Simulation summary

1. a-SiO2 surface, OH coverage 4.1 nm⁻², etch step (*O)2SiF2 + HF(g) → (*O)SiF3 + *OH (HF breaking the Si-O back bond, with a neighbouring group of the surface as the proton's relay), site with one Si atom initially bonded to two F (1.58, 1.58 Å) and two O (1.59, 1.61 Å), 1.45 nm² surface cell: rev-vdW-DF2//r²SCAN+rVV10 (remark: not checked against measurements; one patch of a glass that a learned potential made; one site of one small amorphous model; the surface is metastable, as it has a lower form) reaction energy from the separated reactants to the product -0.31 eV, ΔE (separated reactants → product, best site) -0.55 eV
2. bixbyite In2O3, Cd_In, charge 0, spin 1/2, on the In site with 6 O at a mean 2.19 Å, about C2 symmetry, nucleus: O with 3 In at 2.15 to 2.20 Å and 1 Cd at 2.25 Å, 2.82 Å from the atom with the most spin, mean of 2 alike: hybrid DFT (HSE06) spin-up minus spin-down p occupation in the atom's PAW sphere 0.137 electrons
3. Ge-substituted AlSb (F-43m, Sb-site dopant fraction 6.25%, dopant concentration 1.1×10²¹ cm⁻³), ordered neutral dopants, undoped-host lattice (r2SCAN+rVV10), site sym. -43m: DFT (r2SCAN) (remark: not checked against measurements) mean radius R1 of the first coordination shell of Ge 2.481 Å, deviation of the germanium position from the ideal site 0.00 Å, ⟨dNN⟩ of the replaced atom in the pure host 2.667 Å
4. substrate-free Hf0.5Zr0.5O2 film 8 cation layers thick, cut parallel to the (100) plane of the tetragonal P42/nmc crystal, 3.6 x 3.6 x 5.2 Å reference cell for hkl, interleaved Hf and Zr planes, top and bottom surfaces each with 4 H2O adsorbed per 37 Å² cell: r²SCAN+rVV10 (remark: this method missed its lab check; the bare film is only metastable; it may have no barrier to the lower form; only metastable) E_ads per H2O on the clean slab (negative if exothermic) -1.393 eV
5. GaAl3P4 (P-43m), Te on P's site, an ordered alloy: r²SCAN with HSE06 band edges + a hydrogenic model with r²SCAN's band mass (remark: this method missed its lab check) (0/+1) charge transition level above the VBM 2.16 eV, (0/+1) charge transition level below the CBM 0.15 eV
6. monoclinic HfO2 (P21/c), Si on Hf's site next to Si on Hf's site, charge -1, spin 1/2, about C1 symmetry, nucleus: O with 3 Hf at 2.09 to 2.15 Å, 2.75 Å from the atom with the most spin: hybrid DFT (HSE06) (remark: this charge is never the stable one) spin-up minus spin-down p occupation in the atom's PAW sphere 0.032 electrons
7. Ti5Si3(0001) slab with one Sn atom substituted at the Ti site 3.8 Å below its Si/Ti-terminated surface: BEEF-vdW on rescaled rev-vdW-DF2 geometries (remark: the same calculation in rev-vdW-DF2 missed its lab check on pure metals) impurity formation energy E_form for Sn in place of Ti, relative to the elemental solids α-Sn and Ti 2.86 eV
8. h-BN (P63/mmc), Al on B's site next to Be on B's site, at the measured lattice, charge 0, spin 1/2, about C1 symmetry, nucleus: N with 2 B at 1.42 Å and 1 Al at 1.77 Å, 2.7 Å from the atom with the most spin: PBEsol on HSE06 geometries ¹⁴N Fermi contact hyperfine constant 5.91 MHz, axial part b of the ¹⁴N hyperfine interaction (A∥ = a_iso + 2b) 4.30 MHz, ¹⁴N nuclear quadrupole coupling constant -1.50 MHz, net spin within the atom's Voronoi cell 0.078 electrons